Simulation summary

Q: What does r2SCAN on r2SCAN+rVV10 geometries give for an S atom (bonded to 3 Ru of the surface) of reacted H2S (split into S (on Ru) and 2 × H (on Ru)) on bare (0001)-oriented ruthenium surface (adsorbed at an areal density of 0.99/nm²) (remark: other products may be lower)?
A: The S Bader charge (ground state) is -0.42 e, the Bader charge of S with the core hole (hole charge included) is -0.42 e and the Bader electrons gained by the adsorbate upon core-hole creation (overestimates the charge transfer) is 0.99.

Task: estimate the r2SCAN-D4//ωB97X-D3(BJ) result for the gas-phase ion-pair formation e⁻ + BH2(NHMe) → BH(NHMe)⁺ + H⁻ + e⁻ (remark: not checked against measurements).
Answer: Eth (thermochemical, 0 K) 10.44 eV

Task: estimate the r2SCAN+rVV10 result for the band of the O-H stretch of hydrogen-bonded OH bonded to Si (the lower in wavenumber of 2 such; one mode per cell) at the reacting site before the step O-H* + SiMe3(NMe2) → O-SiMe2(NMe2)* + CH4 on amorphous SiO2 with 4.1 OH per nm² (1.5 nm² cell) (remark: one small patch, and a learned potential made the glass).
Answer: average length of the stretching bonds 0.978 Å, Cartesian interatomic force constant along the bond 41.0 eV/Å² and H···O hydrogen-bond length 1.68 Å

Task: estimate the DFT (r2SCAN) result for P-substituted SiGe (F-43m, 3.7% P occupancy on the Ge site, 8.7×10²⁰ cm⁻³) (periodically doped ordered alloy, neutral impurities, r2SCAN cell parameters from before doping, excluding SOC) (remark: not checked against measurements).
Answer: εF − εc for the undoped host with a jellium background at matched electron concentration 0.260 eV

Q: What does harmonic transition-state theory on optB88-vdW//rev-vdW-DF2 give for Mo(CO)₂(NO)* → Mo(CO)(NO)* + CO* on Mo(321) (remark: the same calculation in rev-vdW-DF2 missed its lab check on barriers; the saddle has no imaginary mode on a rigid slab)?
A: The log10 of the rate constant of the forward reaction in s⁻¹ at 200 °C is 7.2, the log10 of the rate constant of the forward reaction in s⁻¹ at 300 °C is 8.2, the log10 of the rate constant of the forward reaction in s⁻¹ at 400 °C is 9.0 and the log10 of the backward rate constant in site⁻¹ s⁻¹ at 300 °C and unit coverages is 6.6.

Q: What does r2SCAN+rVV10 give for the etch step *OH + *OH → *O + H2O(g) (H2O forming from OH and a neighbouring OH; once the site has reacted with 2 HF) on clean TiO2-terminated (001) surface of tetragonal SrTiO3 (surface area of 1.21 nm² per cell)?
A: The lower bound on the barrier's imaginary frequency along the reaction coordinate at the transition state is 409 cm-1.

Q: What does r2SCAN-D4//ωB97X-D3(BJ) give for the gas-phase dissociation Co(CO)(NO)(NCMe) → Co(NO)(NCMe) + CO (NCMe: acetonitrile) (remark: not checked against measurements)?
A: The D_0 is 1.50 eV.

Task: estimate the LAK on r2SCAN geometries result for an O atom (bonded to 2 In and 2 Ga; 3.39 Å from the defect) at an O vacancy (charge 0; the missing O was bonded to 1 In, 1 Ga and 2 Zn; nearest metals Ga at 1.5 Å, Zn at 1.5 Å, In at 2.2 Å, Zn at 2.5 Å and Zn at 3.6 Å) in amorphous phase of InGaZnO4 (3 K/ps quench) (remark: such values missed their lab check; a learned potential made the glass).
Answer: C_Q(¹⁷O) -1.74 MHz

Q: What does ωB97M-V/SMD//B3LYP-D4 with no outer waters give for the aqueous conversion of [Ni(C3H5NO2S)(H2O)3] (octahedral, triplet, ligand bound by 1 amine N, 1 carboxyl O and 1 thiol S) to [Ni(C3H5NO2S)(H2O)4] (octahedral, triplet, ligand bound by 1 amine N and 1 thiol S) (balanced by liquid water; ligand, in any protonation state: L-cysteinate) (remark: not checked against measurements)?
A: The standard Gibbs free energy change at 25 °C is 17.6 kJ mol⁻¹.

Q: What does HSE06 ΔSCF on r2SCAN geometries give for a Zn atom (neighbours O at 1.94, 1.95 and 2.08 Å; H at 1.70 Å; nearest metal Zn at 2.75 Å; 1.7 Å from the defect) at interstitial H (charge -1; as H on metal; nearest metals Zn at 1.7 Å, In at 1.8 Å, In at 2.4 Å, In at 3.1 Å and Zn at 3.6 Å) in amorphous In-Ga-Zn oxide (In:Ga:Zn = 2:1:2) (remark: not checked against measurements; a learned potential made the glass; usually not the lowest form at this charge; without the cell's charged background, about 0.2 eV higher per unit of positive charge)?
A: The Zn 2p core-level shift (CLS) from the mean Zn binding energy in the pristine film is 0.05 eV.

Q: What does ωB97M-V/C-PCM//B3LYP-D4 give for the aqueous-phase breaking of the Si-H bond of Si(OH)3-H by the F⁻ ion (extra explicit waters: 3, etchant: 1 M, mechanism: associative) (remark: this method missed its lab check; in ωB97M-V/SMD it lies below a neighboring minimum, so is no barrier from that side)?
A: The relative Gibbs energy of the third transition state (hydrogen transfer, 25 °C, separated reactants = 0) is 40.2 kJ mol⁻¹.

Q: What does HISS give for Ga on As's site near the interface of pseudomorphic Al0.25Ga0.75As on GaAs(001) (Al0.25Ga0.75As side of interface 1, d = 4.9 Å, NN = 1 Al + 3 Ga) (remark: one site in one model; not converged with the cell's size; the same calculation in HSE06 missed its lab check)?
A: The defect effective U parameter centered on charge state +1 is 0.15 eV.

Q: What does r2SCAN + transition-state theory with r2SCAN vibrations give for V_Al at the Al/Cu-terminated C2/m CuAl(100) surface (ideally cleaved surface, lowest-energy termination, cell angle β = 125°) (remark: this method missed its lab check on pure metals' adatoms; its lowest form is Al vacancy plus Cu vacancy plus Cu adatom; this ideal face wouldn't be stable in equilibrium)?
A: The lg D_defect (D in cm²/s, 300 °C, ⊥ [0-10]) is -17.3, the log10 of the surface mass-transport diffusivity δD (cm³/s) at 100 °C across [0-10], stoichiometric crystal is -44.4, the log10 of the surface mass-transport diffusivity δD (cm³/s) at 300 °C across [0-10], stoichiometric crystal is -31.5 and the log10 of the surface mass-transport diffusivity δD (cm³/s) at 400 °C across [0-10], stoichiometric crystal is -28.0.

Q: What does r2SCAN+rVV10 give for wurtzite GaN with La on 33.3% of the cation sites ((0001) film at +1% biaxial strain, one quasi-random Ga32La16N48 cell, single domain) (remark: this method missed its lab check)?
A: The d33,eff of a clamped film along the film normal is 6.24 pm/V.

Q: What does BEEF-vdW on rev-vdW-DF2 geometries give for an ordered monolayer of the phosphonic acid C6H7O3P (R-PO(OH)2 → RPO3* + H2, R = phenyl) on bare W(110) (3.54 molecules per nm², 1 per cell) (remark: this kind of calculation missed its lab check; such changes were mostly too negative)?
A: The work function shift relative to the uncoated surface is -1.69 eV.

Q: What does a collision-limit estimate on ωB97M(2)//PBE0-D3(BJ) with Lindemann falloff give for the gas-phase reaction cyclo[CH2CH2CH2CH2CHCH] → cyclo[CH2CH2CHCH2CHCH] + H (remark: not checked against measurements)?
A: The log10 of the upper limit to the rate constant in s⁻¹ at 300 °C in 100 Pa of N2 is -20.2.

Task: estimate the DFT (r2SCAN) result for nitrogen displaced off-center from the silicon lattice site in HfSi2 (space group #63) (Si 4c site with nearest-neighbor Si at 2.58 Å).
Answer: defect relaxation volume (216-site supercell) 0.5 Å³, minimum interatomic distance between the defect atom and Si 1.84 Å, N defect-atom offset from the site center, Δr 0.84 Å and Bader charge on the N point-defect atom -2.00 e

Task: estimate the scalar-relativistic r2SCAN result for an isolated neutral Mg–Ar atom pair (lowest electronic state identified).
Answer: highest occupied orbital eigenvalue εH at 0.4 Å -6.19 eV, highest occupied orbital eigenvalue εH at 0.45 Å -3.96 eV, highest occupied orbital eigenvalue εH at 0.5 Å -4.90 eV, highest occupied orbital eigenvalue εH at 0.6 Å -3.25 eV, highest occupied orbital eigenvalue εH at 0.7 Å -3.83 eV and highest occupied orbital eigenvalue εH at 0.8 Å -3.57 eV

Q: What does ωB97M-V//r2SCAN+rVV10 give for the reaction ZnCl2(TMEDA)* + 2 H* (on O) → Zn vacancy holding 2 H + ZnCl2(TMEDA)(g) (TMEDA = tetramethylethylenediamine) at a top Zn atom (originally bonded to 3 O) on ZnO(10-10) (wurtzite, P6_3mc, bare surface) (surface area of 1.34 nm² per cell) (remark: not checked against measurements; a state may be metastable)?
A: The etch product desorption energy is 3.03 eV.

Q: What does r2SCAN+rVV10 on rescaled r2SCAN geometries give for the V_Ru–F complex in Ru2Al3 (space group #139) (F neighboring 5 Al, incl. Ru vacancy formation, μ_F from HF with H2 as product, μ_Ru from pure Ru) (remark: not checked against measurements)?
A: The solution energy E_sol excluding zero-point energy is 2.01 eV and the solution energy including r2SCAN zero-point energy is 1.94 eV.

Q: What does LAK on r2SCAN geometries give for an O atom (bonded to 1 In and 2 Ga; 3.54 Å from the defect) at an O vacancy (charge 0; the missing O was bonded to 1 In and 2 Ga; nearest metals Ga at 1.6 Å, In at 2.2 Å, Ga at 3.1 Å, Ga at 3.7 Å and In at 3.8 Å) in amorphous In-Ga-O with In:Ga = 1:1 (remark: such values missed their lab check; a learned potential made the glass)?
A: The C_Q(¹⁷O) is 5.01 MHz.

Task: estimate the one-shot HSE06 on r2SCAN+rVV10 orbitals and geometries result for the 6-cation-layer free-standing (0001) slab of hexagonal wurtzite GaN (P63mc) (2 by 2 cell, the positive face taking up 3 F⁻ and the negative face the same number of H⁺ for every 35 Å²) (remark: not checked against measurements; sensitive to the arrangement of H; the k-mesh can miss a band edge).
Answer: ionisation energy EI on the P+ side 8.15 eV, IP (P⁻ surface) 4.79 eV, EA (positive polar face) 4.98 eV, E_vac − E_CBM at the negative polar face 1.62 eV and calculated VBM–CBM gap (counting any surface states) 3.17 eV

Task: estimate the ωB97X-D3(BJ) result for gaseous IrH2F2⁻ (singlet, anion of: difluorodihydridoiridium).
Answer: Hirshfeld charge of the iridium atom 0.01 e, charge on each hydrogen atom by Hirshfeld partitioning -0.06 e and charge on each fluorine atom by Hirshfeld partitioning -0.44 e

Task: estimate the a mean-field microkinetic model on RPBE//rev-vdW-DF2 (worse than guessing on published processes) result for thermal ALD of IrAl on Al/Ir-terminated IrAl(110) from Ir(acac)(CO)2, then AlH3(N(CH3)3) (doses: 10 Pa for 2 s then 100 Pa for 10 s, with 5 s purges, acac: acetylacetonate) (remark: this model missed its lab check; growth from the precursor alone may be false; the model has no sink for the precursor's carbon, so any that stays limits growth; the cycles deposit an excess of the co-reactant's metal, off the film's composition, with solid AlN favoured; the co-reactant alone keeps depositing its own metal).
Answer: net growth per cycle (GPC) of Al at 400 °C 6.4e+06 atoms/nm² and net growth per cycle (GPC) of Ir at 400 °C 3.0 atoms/nm²